Calculated properties

formula  case  functional  remark  result
amorphous InGaZnO_x (In/Ga/Zn molar ratio 2/3/1)  Zn atom (bonded to 4 O; 3.71 Å from the defect) at an O vacancy (charge +2; the missing O was bonded to 2 Ga and 1 Zn; nearest metals Ga at 1.7 Å, Ga at 2.3 Å, Zn at 2.5 Å, Ga at 3.4 Å and Zn at 3.7 Å)  LAK on r2SCAN geometries  such values missed their lab check; a learned potential made the glass; includes a lasting rearrangement of the glass  nuclear quadrupole coupling constant C_Q of ⁶⁷Zn 33.6 MHz
amorphous In-Zn oxide (In:Zn = 1:5)  12 O atoms (those within 4 Å of the defect) at an O vacancy holding one H (charge +1; as H on metal; the missing O was bonded to 4 Zn; nearest metals Zn at 1.9 Å, Zn at 2.0 Å, Zn at 2.1 Å, Zn at 3.1 Å and Zn at 3.1 Å)  r²SCAN  not checked against measurements; a learned potential made the glass; without the cell's charged background, about 0.2 eV higher per unit of positive charge  mean O 1s binding energy shift in the initial-state approximation, relative to the same atoms without the defect -0.18 eV